DFT results

Formula	Space group	Case	Functional	Remark	Surface energy per unit area [J/m2]
Sc2InN3	Immm	(001) surface, 19.2 Å film	PBE	doubtful: it includes the strain energy of another functional's geometry	2.53
CoPdOSe	R3m	(11-20) face, 7.9 Å thick film	MACE-MPA-0 (machine-learned potential)	-	0.35